AgAl (#187), (112̄0) face, 7.4 Å film by GGA-PBE (remark: doubtful) -> density of states within about 0.2 eV of the Fermi energy 0.311 states/eV per atom
LiBi (#123), (110) face, 11.8 Å film by GGA-PBE -> WF 3.90 eV